Calculated properties

Zn5CdSiO8 (Immm) / r²SCAN / median energy of the optical transitions: 9.107 eV
rhombohedral HISTi (R3m) / HSE06+BSE / median energy of the optical transitions: 3.776 eV
orthorhombic O3TiZn (Pnma), on the lattice of CdTiO3 / evGW@r²SCAN / median energy of the optical transitions: 7.619 eV
monoclinic Ba2Bi2O5 (P21/c) / r²SCAN / median energy of the optical transitions: 6.645 eV
Sr3MoO6 (C2/m) / GGA-PBEsol / median energy of the optical transitions: 7.267 eV
GeCl3 (R-3), at 2 GPa / G0W0+BSE / median energy of the optical transitions: 10.84 eV
tetragonal Ge5Mg2O8Zn (P4mm) / rev-vdW-DF2 / median energy of the optical transitions: 5.045 eV
monoclinic AgCu3Si2Te8Zn2 (C2), +1% biaxial strain in the (010) plane / r²SCAN / median energy of the optical transitions: 3.658 eV / energy relative to the unstrained cell: 1.117 meV/atom / mean in-plane stress, positive in tension: 0.664 GPa
monoclinic CuGaOS (P21/c) / r²SCAN / median energy of the optical transitions: 5.409 eV
tetragonal MgSe2Sn (P4/nmm) / r²SCAN / median energy of the optical transitions: 2.272 eV
orthorhombic N2O6SbSr4Ta (Amm2) / r²SCAN / median energy of the optical transitions: 8.406 eV
hexagonal LiO (P63/mmc), +1.5% uniaxial strain along [1-100], other dimensions held / r²SCAN / median energy of the optical transitions: 10.42 eV / energy relative to the unstrained cell: 0.370 meV/atom / uniaxial stress, positive in tension: 2.693 GPa